1. gaseous RhF5, name: rhodium pentafluoride: binary-encounter-Bethe (BEB) theory on Hartree-Fock orbitals with an ωB97M-V threshold (remark: not checked against measurements; its ionization threshold is unsure; Hartree-Fock's electronic state may differ from DFT's) total EI cross section (15 eV) 0.0297 Å², total EI cross section (20 eV) 0.457 Å², total EI cross section (30 eV) 2.72 Å², total EI cross section (50 eV) 5.66 Å², total EI cross section (70 eV) 7.06 Å², total EI cross section (100 eV) 7.88 Å²
2. gaseous MnF3, name: manganese trifluoride: binary-encounter-Bethe (BEB) theory on Hartree-Fock orbitals with an ωB97M-V threshold (remark: not checked against measurements; its ionization threshold is unsure; Hartree-Fock's electronic state may differ from DFT's) total EI cross section (15 eV) 0.0375 Å², total EI cross section (20 eV) 0.506 Å², total EI cross section (30 eV) 2.17 Å², total EI cross section (50 eV) 4.08 Å², total EI cross section (70 eV) 4.97 Å², total EI cross section (100 eV) 5.49 Å²
3. gaseous InHF2, name: difluorohydridoindium: binary-encounter-Bethe (BEB) theory on Hartree-Fock orbitals with an ωB97M-V threshold (remark: not checked against measurements) total EI cross section (15 eV) 0.157 Å², total EI cross section (20 eV) 1.04 Å², total EI cross section (30 eV) 2.68 Å², total EI cross section (50 eV) 4.64 Å², total EI cross section (70 eV) 5.47 Å², total EI cross section (100 eV) 5.84 Å²
4. gaseous GaFCl2, name: dichlorofluorogallium: binary-encounter-Bethe (BEB) theory on Hartree-Fock orbitals with an ωB97M-V threshold (remark: not checked against measurements) total EI cross section (15 eV) 0.593 Å², total EI cross section (20 eV) 2.56 Å², total EI cross section (30 eV) 5.49 Å², total EI cross section (50 eV) 8.13 Å², total EI cross section (70 eV) 8.89 Å², total EI cross section (100 eV) 8.90 Å²
5. gaseous OF2, name: oxygen difluoride: binary-encounter-Bethe (BEB) theory on Hartree-Fock orbitals with an ωB97M-V threshold (remark: not checked against measurements) total EI cross section (15 eV) 0.0600 Å², total EI cross section (20 eV) 0.295 Å², total EI cross section (30 eV) 1.26 Å², total EI cross section (50 eV) 2.53 Å², total EI cross section (70 eV) 3.15 Å², total EI cross section (100 eV) 3.50 Å²
6. gaseous TaHF4, name: tetrafluorohydridotantalum: binary-encounter-Bethe (BEB) theory on Hartree-Fock orbitals with an ωB97M-V threshold (remark: not checked against measurements; Hartree-Fock's electronic state may differ from DFT's) total EI cross section (15 eV) 0.154 Å², total EI cross section (20 eV) 0.737 Å², total EI cross section (30 eV) 3.03 Å², total EI cross section (50 eV) 5.52 Å², total EI cross section (70 eV) 6.66 Å², total EI cross section (100 eV) 7.25 Å²
7. gaseous SiF(OH)3, name: fluorotrihydroxysilane: binary-encounter-Bethe (BEB) theory on Hartree-Fock orbitals with an ωB97M-V threshold (remark: not checked against measurements) total EI cross section (15 eV) 0.165 Å², total EI cross section (20 eV) 1.26 Å², total EI cross section (30 eV) 3.86 Å², total EI cross section (50 eV) 6.59 Å², total EI cross section (70 eV) 7.68 Å², total EI cross section (100 eV) 8.08 Å²
8. gaseous O2, name: oxygen: binary-encounter-Bethe (BEB) theory on Hartree-Fock orbitals with an ωB97M-V threshold (remark: not checked against measurements; its ionization threshold is unsure) total EI cross section (15 eV) 0.0934 Å², total EI cross section (20 eV) 0.430 Å², total EI cross section (30 eV) 1.19 Å², total EI cross section (50 eV) 2.10 Å², total EI cross section (70 eV) 2.49 Å², total EI cross section (100 eV) 2.66 Å²
9. gaseous SeF5, name: selenium pentafluoride: binary-encounter-Bethe (BEB) theory on Hartree-Fock orbitals with an ωB97M-V threshold (remark: not checked against measurements) total EI cross section (15 eV) 0.0678 Å², total EI cross section (20 eV) 0.354 Å², total EI cross section (30 eV) 2.38 Å², total EI cross section (50 eV) 5.07 Å², total EI cross section (70 eV) 6.36 Å², total EI cross section (100 eV) 7.08 Å²
10. gaseous CF3CHFCHF2, name: 1,1,1,2,3,3-hexafluoropropane: binary-encounter-Bethe (BEB) theory on Hartree-Fock orbitals with an ωB97M-V threshold (remark: not checked against measurements; its ionization threshold is unsure) total EI cross section (15 eV) 0.0973 Å², total EI cross section (20 eV) 0.671 Å², total EI cross section (30 eV) 3.51 Å², total EI cross section (50 eV) 7.33 Å², total EI cross section (70 eV) 9.11 Å², total EI cross section (100 eV) 10.1 Å²
11. gaseous InFCl2, name: dichlorofluoroindium: binary-encounter-Bethe (BEB) theory on Hartree-Fock orbitals with an ωB97M-V threshold (remark: not checked against measurements) total EI cross section (15 eV) 0.751 Å², total EI cross section (20 eV) 2.97 Å², total EI cross section (30 eV) 6.07 Å², total EI cross section (50 eV) 9.02 Å², total EI cross section (70 eV) 9.87 Å², total EI cross section (100 eV) 9.90 Å²
12. gaseous CHF2CF2CHF2, name: 1,1,2,2,3,3-hexafluoropropane: binary-encounter-Bethe (BEB) theory on Hartree-Fock orbitals with an ωB97M-V threshold (remark: not checked against measurements; its ionization threshold is unsure) total EI cross section (15 eV) 0.118 Å², total EI cross section (20 eV) 0.691 Å², total EI cross section (30 eV) 3.53 Å², total EI cross section (50 eV) 7.36 Å², total EI cross section (70 eV) 9.15 Å², total EI cross section (100 eV) 10.1 Å²
13. gaseous BOCl, name: chlorooxoboron: binary-encounter-Bethe (BEB) theory on Hartree-Fock orbitals with an ωB97M-V threshold (remark: not checked against measurements) total EI cross section (15 eV) 0.293 Å², total EI cross section (20 eV) 1.40 Å², total EI cross section (30 eV) 3.29 Å², total EI cross section (50 eV) 5.01 Å², total EI cross section (70 eV) 5.51 Å², total EI cross section (100 eV) 5.52 Å²
14. gaseous BO(OH), name: hydroxooxoboron: binary-encounter-Bethe (BEB) theory on Hartree-Fock orbitals with an ωB97M-V threshold (remark: not checked against measurements) total EI cross section (15 eV) 0.221 Å², total EI cross section (20 eV) 0.928 Å², total EI cross section (30 eV) 2.34 Å², total EI cross section (50 eV) 3.78 Å², total EI cross section (70 eV) 4.31 Å², total EI cross section (100 eV) 4.47 Å²
15. gaseous AlF3(OMe2), name: (dimethyl ether)trifluoroaluminium: binary-encounter-Bethe (BEB) theory on Hartree-Fock orbitals with an ωB97M-V threshold (remark: not checked against measurements) total EI cross section (15 eV) 0.154 Å², total EI cross section (20 eV) 1.52 Å², total EI cross section (30 eV) 5.14 Å², total EI cross section (50 eV) 9.03 Å², total EI cross section (70 eV) 10.5 Å², total EI cross section (100 eV) 11.1 Å²
16. gaseous ReO3F, name: fluorotrioxorhenium: binary-encounter-Bethe (BEB) theory on Hartree-Fock orbitals with an ωB97M-V threshold (remark: not checked against measurements; Hartree-Fock's electronic state may differ from DFT's) total EI cross section (15 eV) 0.144 Å², total EI cross section (20 eV) 1.12 Å², total EI cross section (30 eV) 3.62 Å², total EI cross section (50 eV) 6.29 Å², total EI cross section (70 eV) 7.38 Å², total EI cross section (100 eV) 7.87 Å²